Simulation summary

| compound | case | method | remark | result |
|---|---|---|---|---|
| free pair of neutral magnesium and mercury atoms | interaction energy as a fraction of the bare internuclear repulsion, lowest state identified | scalar-relativistic r2SCAN | not checked against measurements | screening function Φ(R = 0.25 Å) 0.164; screening function Φ(R = 0.3 Å) 0.127; screening function Φ(R = 0.35 Å) 0.0996; screening function Φ(R = 0.4 Å) 0.0797; screening function Φ(R = 0.45 Å) 0.0642; screening function Φ(R = 0.5 Å) 0.0519 |
| Cu(111) (clean surface) | reaction [C5H4N]* + HfI4 → I* + [C5H4N]HfI3* at a full inhibitor layer of pyridine (bound by pyridine → C5H4N* + ½ H2; 4.7 per nm²), surface cell area 1.48 nm², p = 10 Pa | transition-state theory on r2SCAN+rVV10 | not checked against measurements; a higher saddle may lie on the way; a surface atom is drawn up, over an unknown barrier; from a constrained structure, not a true saddle; the product can fall back, so it assumes a further step that takes 1 s; with estimated vibrations | log10 of the net turnover frequency in s⁻¹ at 150 °C, neglecting competing reactions -25.7; log10 of the net turnover frequency in s⁻¹ at 250 °C, neglecting competing reactions -23.3; log10 of the net turnover frequency in s⁻¹ at 350 °C, neglecting competing reactions -21.7 |
| amorphous In-Ga-Zn oxide (In:Ga:Zn = 3:1:1) | O atom (bonded to 3 In and 1 Zn; to 2 In and 1 Zn without the defect; 4.00 Å from the defect) at an O vacancy holding one H (charge -1; as H on metal; the missing O was bonded to 3 In and 1 Ga; nearest metals Ga at 1.7 Å, In at 2.4 Å, In at 2.6 Å, In at 2.9 Å and In at 3.4 Å) | HSE06 on r2SCAN geometries | such values missed their lab check; a learned potential made the glass; it may ionize in a larger cell; metals trap two of the electrons, and in HSE06 such forms are almost never as stable as charge +1; includes a lasting rearrangement of the glass | ¹⁷O quadrupolar coupling constant C_Q 2.64 MHz |
| single Al adatom on the Al-terminated (001) surface of D0_22-Al3V | unreconstructed surface, lowest-energy termination | RPBE | not checked against measurements; this ideal face wouldn't be stable in equilibrium | effective energy of formation at 300 °C with respect to the bulk stoichiometric crystal -0.04 eV |
| amorphous In-Ga-Zn oxide (In:Ga:Zn = 3:1:2) | O vacancy (charge +1; the missing O was bonded to 2 In, 1 Ga and 1 Zn; nearest metals Ga at 1.8 Å, In at 2.2 Å, In at 2.6 Å, Zn at 2.7 Å and Ga at 3.7 Å) | HSE06 | not checked against measurements; a learned potential made the glass; it may ionize in a larger cell | energy relative to the average of the states with one more and one fewer electron (positive means this form is never stable) 0.49 eV |
| CNH2(a) → NH2(a) + C(a), TiN(100), N/Ti termination | - | harmonic transition-state theory on RPBE//rev-vdW-DF2 | - | log10 k_fwd (s⁻¹) at 200 °C 6.4; log10 k_fwd (s⁻¹) at 300 °C 7.7; log10 k_fwd (s⁻¹) at 400 °C 8.6; lg(k_rev/s⁻¹) at 300 °C, site-normalised, unit coverages 5.8 |
| W(110) (clean surface) | reaction MoF6 → MoF6* (between the inhibitors) at a full inhibitor layer of pyridine (bound by pyridine → C5H4N* + ½ H2; 4.7 per nm²), less one molecule per cell,, 1.48 nm² periodic slab model | optB88-vdW//r2SCAN+rVV10 | not checked against measurements; other bonds change too; the inhibitors move aside, over an unknown barrier | adsorbed-product state energy with respect to the isolated reactants -2.69 eV |
| the reaction SiH3OH* → SiH3* + OH* on Ru(0001) | - | r2SCAN+rVV10//rev-vdW-DF2 | the same calculation in rev-vdW-DF2 missed its lab check; it probably has a faster way to split; only an estimate, as no saddle converged; a reactant or product has no intact minimum | saddle-point energy with respect to the gaseous reactant -2.17 eV |
| pristine α-Al2O3(0001) | ordered monolayer of the phosphonic acid C2H7O3P (R-PO(OH)2 → RPO3H* + H*, R = ethyl, H* on a surface anion), coverage 5.11 molecules nm⁻², 1 per surface cell | optB88-vdW on rev-vdW-DF2 geometries | not checked against measurements; protons moved, so the layer isn't quite the equation's product; includes a rearrangement of the surface | reaction energy per molecule relative to the uncoated surface and gas-phase molecules (negative = favorable) -3.76 eV |
| Hf(OMe)4 adsorbed on amorphous SiO2 with 4.1 Si-CH3 per nm² | coverage 0.69 per nm², intact | rev-vdW-DF2//r2SCAN+rVV10 | not checked against measurements; one small patch, and a learned potential made the glass; counts from the monomer, though the vapour can be largely dimers | adsorption energy, defined as E(adsorbate/surface) − E(surface) − E(free adsorbate) -0.68 eV |
| Si(100) (2×1) surface with two H per dimer, one on each dimer atom | reaction Si-H* + B2H6 → Si-B2H5* + H2 (ligand exchange on a hydrogen-ended surface), 1.18 nm² simulation cell | ωB97M-V//r2SCAN+rVV10 with a CCSD(T) cluster correction | not checked against measurements; other bonds change too | barrier height referenced to the adsorbed state 1.56 eV; apparent activation energy (TS relative to the separated reactants) 1.30 eV; Ea,rev (from adsorbed products) 1.36 eV; energetic span δE, max(Ej − Ei) with state j after state i, desorption included 1.60 eV |
| hydroxyl-terminated monoclinic HfO2(-111) with 2.3 terminal and 2.3 bridged OH per nm² | band of the symmetric Si-C stretch of CH3 bonded to Si (one mode per cell) at the reacting site after the step O-H* + SiMe3Cl → O-SiMe3* + HCl, slab model with a cell area of 1.3 nm² | PBEsol | such values missed their lab check in r2SCAN+rVV10; the product may have lower forms | harmonic frequency 609 cm^-1 |